HSE06+D3(BJ) predicts that BeSe [P6₃/mmc] has a calculated energy gap of 1.09 eV. Measurements on BeSe (adamantine, F-43m) find a band gap of 4.3 eV (300 K).
HSE gives TaNb2Mo [Immm] a calculated energy gap of 0.00 eV.
HSE gives Ag₄Al₃ [Immm] (+2% (001) biaxial strain) a calculated energy gap of 0.00 eV.
r²SCAN gives SrPt₃Zn₂ [P6/mmm] a calculated energy gap of 0.00 eV.
HSE gives SrPd2As2 [I4/mmm] a calculated energy gap of 0.00 eV. In experiments on it, the band gap is 0 eV (ThCr2Si2 type, collapsed tetragonal, a metal, no gap).
GW (G0W0 from r2SCAN) gives BeCd₂Se₃ [P3m1] a calculated energy gap of 1.97 eV.
GGA-PBEsol predicts that GaAlB₃N₅ [R3m] has a calculated energy gap of 2.28 eV.
B3PW91 predicts that LaBiO₂Te [I4mm] has a calculated energy gap of 1.82 eV.
HSE predicts that Cu₂Al₂SeSTe₂ [C2] (-1.5% axial strain in the [010] direction) has a calculated energy gap of 1.82 eV.
SCAN+rVV10 predicts that K₂CaCdP₂ [P4̄m2] has a calculated energy gap of 1.37 eV.
M06-SX gives In₃AsS₃ [Cm] a calculated energy gap of 1.36 eV.
HISS+SOC predicts that BeCd₃Te₄ [I4̄2m] has a calculated energy gap of 2.02 eV.
GW (G0W0 from PBEsol) predicts that InAlSb2 [P3m1] has a calculated energy gap of 0.92 eV.
HSE predicts that Heusler Co₂FeIn has a calculated energy gap of 0.00 eV.
HSE gives ordered ZnS₀.₇₅Te₀.₂₅ [P3m1] a calculated energy gap of 1.24 eV.
GGA-PBEsol predicts that GaAl₆BN₈ [F4̄3m] (pressure: 6 GPa) has a calculated energy gap of 3.09 eV.
B3LYP+SOC gives Cd5ZnSe6 [P3m1] (on the lattice of Cd5ZnS6) a calculated energy gap of 1.95 eV.
DFT-LDA gives ordered PbSe₁.₅S₀.₅ [Fmm2] a calculated energy gap of 0.00 eV.
mBEEF gives Rb2H2Te [C2/c] (+1.6% biaxial strain in the (100) plane) a calculated energy gap of 3.65 eV.
AM05 predicts that PtGeS [P213] has a calculated energy gap of 1.01 eV.
vdW-DF3-opt1 gives Be₂SnPbSb₄ [I4̄] a calculated energy gap of 0.00 eV.
AM05 predicts that Ge2Sn [Imm2] has a calculated energy gap of 0.00 eV.
GGA-PBEsol predicts that La₂Y₂O₄TeSe [Amm2] (+2% biaxial strain in (001), no Poisson relaxation) has a calculated energy gap of 2.00 eV.
r²SCAN predicts that HfZrTi2Ge2Si6 [C2] has a calculated energy gap of 0.00 eV.
HSE06+D3(BJ) gives AuH₄WNS₄ [I4̄] (in the AgH₄WNS₄ lattice) a calculated energy gap of 2.24 eV.
rev-vdW-DF2 gives Ga2SeS [R3m] a calculated energy gap of 1.03 eV.
vdW-DF2 predicts that AgC₂N₃ [Pnma] (+2% biaxial strain in (001), no Poisson relaxation) has a calculated energy gap of 3.76 eV.
HSE gives AgCu₂PTe₄ [I4̄2m] a calculated energy gap of 0.72 eV.
evGW0@PBEsol predicts that RbKCa₂As₂ [P4mm] (in the RbKCa₂P₂ lattice) has a calculated energy gap of 2.45 eV.
HISS predicts that MgBeZnSe₃ [P3m1] (+2.4% shear deformation between [11̄00] and [0001]) has a calculated energy gap of 3.66 eV.
B3LYP predicts that Rb₂SiH₆ [Fm3̄m] has a calculated energy gap of 3.80 eV.
N12 predicts that BaTiIrIn [F4̄3m] has a calculated energy gap of 0.00 eV.